{"formula": "NiRhIr2", "sg": "No. 119", "xc": "r2SCAN", "Curie-Weiss temperature θ_CW [K]": 164}
{"formula": "TiMn2 Laves phase", "xc": "r2SCAN", "Curie-Weiss temperature θ_CW [K]": -289}
{"formula": "Ba2LaReO6", "sg": "No. 225", "xc": "r2SCAN", "Curie-Weiss temperature θ_CW [K]": 162}
{"formula": "Zr6MnFe", "sg": "No. 38", "xc": "r2SCAN", "Curie-Weiss temperature θ_CW [K]": 448}
{"formula": "Mg2AlTi3S8", "sg": "R-3m", "xc": "r2SCAN", "Curie-Weiss temperature θ_CW [K]": 95}
{"formula": "Sc4Mg5Zr4", "sg": "I4/m", "xc": "r2SCAN", "Curie-Weiss temperature θ_CW [K]": 290}
{"formula": "Fe3Al9Si", "sg": "No. 194", "xc": "r2SCAN", "Curie-Weiss temperature θ_CW [K]": 276}
{"formula": "Mg6MnCrO8", "sg": "No. 123", "xc": "r2SCAN", "Curie-Weiss temperature θ_CW [K]": 41}
{"formula": "Sc2NbCo2", "sg": "No. 71", "xc": "r2SCAN", "remark": "The state that began with all its spins parallel has moments of quite other sizes, and lies 1.9 meV per spin above this order in r2SCAN, which is far less than in the model. So its spins don't follow the model, and none of these values can be relied on", "Curie-Weiss temperature θ_CW [K]": 40}
{"formula": "Ra2MgRuO6", "sg": "No. 225", "xc": "r2SCAN", "remark": "With all its spins parallel, the crystal lies 17 meV per spin above this order in r2SCAN, which is far more than in the model. So its spins don't follow the model, and none of these values can be relied on", "Curie-Weiss temperature θ_CW [K]": 3.0}
{"formula": "LaMnNiP2", "sg": "I-4m2", "xc": "r2SCAN", "Curie-Weiss temperature θ_CW [K]": 91}
{"formula": "Sc2CoCu", "sg": "No. 123", "xc": "r2SCAN", "Curie-Weiss temperature θ_CW [K]": 343}